Simulation summary

parallel bilayer of PtSe2 on HfS2 with its upper layer shifted 5/6 of the cell's long diagonal from AbC CaB stacking, sites lettered from the bottom, anions in capitals, strained to a common lattice, AbC AbC is at 1/3 | r2SCAN+rVV10 (remark: not checked against measurements) | energy relative to AbC AbC stacking: 51.15 meV per unit cell | interlayer spacing between the facing atomic planes: 3.462 Å | electrostatic potential step (vacuum above minus below): 50.3 mV